With harmonic transition-state theory on rev-vdW-DF2, we obtain for the elementary step Ir(CO)* → CO* + Ir* on an Al/Ir-terminated IrAl(110) slab carrying 6.8 preadsorbed Al(CH3) per nm² (slab area 1.02 × 10⁻¹⁴ cm² per cell) (remark: this method missed its lab check on clean surfaces' barriers; the barrier may be too high, as the path starts above the reactants' lowest state) a log10 of the forward rate constant in s⁻¹ (200 °C) of -18.5, a log10 of the forward rate constant in s⁻¹ (300 °C) of -13.1 and a log10 of the forward rate constant in s⁻¹ (400 °C) of -9.3.
Calculations on *HCHO → *HCO + *H over Rh(100) with harmonic transition-state theory on RPBE//rev-vdW-DF2 yield a log10 of the forward rate constant in s⁻¹ (200 °C) of 12.6, a log10 of the forward rate constant in s⁻¹ (300 °C) of 12.7, a log10 of the forward rate constant in s⁻¹ (400 °C) of 12.8, a log10 of the backward rate constant in s⁻¹ (300 °C, per site at unit coverages) of 6.8 and a log10 of the reaction probability per collision from the gas (300 °C) of -0.1.
Calculations on the reaction IrCp(CO)2* → IrCp(CO)* + CO* on Ir(111) precovered with 5.6 CO per nm² (slab area 1.61 × 10⁻¹⁴ cm² per cell) with harmonic transition-state theory on rev-vdW-DF2 (remark: this method missed its lab check on clean surfaces' barriers; an adsorbate's ring lies on the surface, and has nearly left its metal; may be too fast, as any rise to the separated fragments isn't counted) yield a log10 of the forward rate constant in s⁻¹ (200 °C) of 10.2, a log10 of the forward rate constant in s⁻¹ (300 °C) of 10.6 and a log10 of the forward rate constant in s⁻¹ (400 °C) of 10.9.
Calculations on H2* → 2 H* on CH2CHCH2-precovered Mo(321) (2.7 CH2CHCH2/nm²) (slab area 1.11 × 10⁻¹⁴ cm² per cell) with harmonic transition-state theory on r2SCAN+rVV10//rev-vdW-DF2 (remark: the same calculation in rev-vdW-DF2 missed its lab check on clean surfaces' barriers) yield a log10 of the forward rate constant in s⁻¹ (200 °C) of 13.0, a log10 of the forward rate constant in s⁻¹ (300 °C) of 13.1, a log10 of the forward rate constant in s⁻¹ (400 °C) of 13.0, a log10 of the backward rate constant in s⁻¹ (300 °C, per site at unit coverages) of 1.6 and a log10 of the reaction probability per collision from the gas (300 °C, if the layer doesn't block it) of -0.1.
Calculations on the reaction CoCp2* → Co(Cp)* + (Cp)* on Co/Si-terminated CoSi(100) precovered with 10.2 H per nm² (slab area 1.56 × 10⁻¹⁴ cm² per cell) with harmonic transition-state theory on r2SCAN+rVV10//rev-vdW-DF2 (remark: the same calculation in rev-vdW-DF2 missed its lab check on clean surfaces' barriers; the energy of spin polarization is rev-vdW-DF2's; includes a transfer of charge that depends on the cell, and is probably overstated; a lower path may have been missed; DFT didn't follow the whole path; the slab's lower magnetic state isn't used; may be too fast, as any rise to the separated fragments isn't counted; may be off by tenths of an eV, from the treatment of spin) yield a log10 of the forward rate constant in s⁻¹ (200 °C) of -4.3, a log10 of the forward rate constant in s⁻¹ (300 °C) of -1.4 and a log10 of the forward rate constant in s⁻¹ (400 °C) of 0.7.
With harmonic transition-state theory on r2SCAN+rVV10//rev-vdW-DF2, we obtain for the elementary step (CH3)3CNH2* → CH3C(CH2)(CH3)NH2* + H* on CH2CHCH2-covered Ru(0001) with 2.9 preadsorbed CH2CHCH2 per nm² (slab area 1.02 × 10⁻¹⁴ cm² per cell) (remark: the same calculation in rev-vdW-DF2 missed its lab check on clean surfaces' barriers; may be too fast, as any rise to the separated fragments isn't counted) a log10 of the forward rate constant in s⁻¹ (200 °C) of 6.2, a log10 of the forward rate constant in s⁻¹ (300 °C) of 7.3 and a log10 of the forward rate constant in s⁻¹ (400 °C) of 8.0.
Calculations on the dissociation of adsorbed MoBr4 into adsorbed MoBr3 and Br on Cl-covered, Si-terminated tetragonal MoSi2(112) (8.1 Cl nm⁻²) (slab area 1.24 × 10⁻¹⁴ cm² per cell) with harmonic transition-state theory on RPBE//rev-vdW-DF2 (remark: the surface itself rearranges; the layer has a lower arrangement that the search missed; the saddle has no imaginary mode on a rigid slab; the layer rearranges into a higher form than its reference, and a lower one may exist; may include a further rebuilding of the surface; may be too fast, as any rise to the separated fragments isn't counted; the reactant is unbound in this method, so this means little) yield a log10 of the forward rate constant in s⁻¹ (200 °C) of -21.6, a log10 of the forward rate constant in s⁻¹ (300 °C) of -16.1 and a log10 of the forward rate constant in s⁻¹ (400 °C) of -12.2.
Calculations on loss of CH3 from adsorbed Al(CH3)3, giving Al(CH3)2* and CH3*, on Al-terminated Al3Ta(110) already carrying 3.6 N(CH3)2 per nm² (slab area 1.4 × 10⁻¹⁴ cm² per cell) with harmonic transition-state theory on r2SCAN+rVV10//rev-vdW-DF2 (remark: the same calculation in rev-vdW-DF2 missed its lab check on clean surfaces' barriers; it may split as it lands; the saddle has no imaginary mode on a rigid slab; the layer rearranges into a higher form than its reference, and a lower one may exist; the barrier may be too low, as DFT didn't follow the whole path; the saddle is mainly another motion than the bond's breaking) yield a log10 of the forward rate constant in s⁻¹ (200 °C) of 1.7, a log10 of the forward rate constant in s⁻¹ (300 °C) of 3.1 and a log10 of the forward rate constant in s⁻¹ (400 °C) of 4.1.
Calculations on the reaction Ti(CH3CH(CH3)O)4* → Ti(CH3CH(CH2)O)(CH3CH(CH3)O)3* + H* on Si/Ti-terminated C54-TiSi2(131) (axes a < b < c) with harmonic transition-state theory on rev-vdW-DF2 (remark: this method missed its lab check on barriers) yield a log10 of the forward rate constant in s⁻¹ (200 °C) of -0.8, a log10 of the forward rate constant in s⁻¹ (300 °C) of 1.5, a log10 of the forward rate constant in s⁻¹ (400 °C) of 3.1, a log10 of the backward rate constant in s⁻¹ (300 °C, per site at unit coverages) of 3.5 and a log10 of the reaction probability per collision from the gas (300 °C) of 0.0.
Calculations on the reaction CH3CHCH2N(CH3)CH3* → CH3CHCH2* + N(CH3)2* on Al/Cu-terminated θ-CuAl2(101) with harmonic transition-state theory on r2SCAN+rVV10//rev-vdW-DF2 (remark: the same calculation in rev-vdW-DF2 missed its lab check on barriers) yield a log10 of the forward rate constant in s⁻¹ (200 °C) of 4.3, a log10 of the forward rate constant in s⁻¹ (300 °C) of 6.2, a log10 of the forward rate constant in s⁻¹ (400 °C) of 7.5 and a log10 of the backward rate constant in s⁻¹ (300 °C, per site at unit coverages) of 2.1.
Calculations on HfHNF(ads) → HfNF(ads) + H(ads) on HfN(100) with mixed Hf/N termination with harmonic transition-state theory on RPBE//rev-vdW-DF2 yield a log10 of the forward rate constant in s⁻¹ (200 °C) of 3.4, a log10 of the forward rate constant in s⁻¹ (300 °C) of 5.2, a log10 of the forward rate constant in s⁻¹ (400 °C) of 6.4 and a log10 of the backward rate constant in s⁻¹ (300 °C, per site at unit coverages) of 8.5.
With harmonic transition-state theory on r2SCAN+rVV10//rev-vdW-DF2, we obtain for the reaction Al(N(CH3)2)Cl2* → AlCl2* + N(CH3)2* on Al-terminated NiAl(100) (remark: the same calculation in rev-vdW-DF2 missed its lab check on barriers) a log10 of the forward rate constant in s⁻¹ (200 °C) of 3.4, a log10 of the forward rate constant in s⁻¹ (300 °C) of 5.3, a log10 of the forward rate constant in s⁻¹ (400 °C) of 6.5, a log10 of the backward rate constant in s⁻¹ (300 °C, per site at unit coverages) of 7.5 and a log10 of the reaction probability per collision from the gas (300 °C) of 0.0.
With harmonic transition-state theory on rev-vdW-DF2, we obtain for CH3CH2NHCH3(ads) → CH3CHNHCH3(ads) + H(ads) on CoSi2(110) with mixed Co/Si termination (remark: this method missed its lab check on barriers) a log10 of the forward rate constant in s⁻¹ (200 °C) of 4.1, a log10 of the forward rate constant in s⁻¹ (300 °C) of 5.6, a log10 of the forward rate constant in s⁻¹ (400 °C) of 6.6, a log10 of the backward rate constant in s⁻¹ (300 °C, per site at unit coverages) of 4.3 and a log10 of the reaction probability per collision from the gas (300 °C) of -1.7.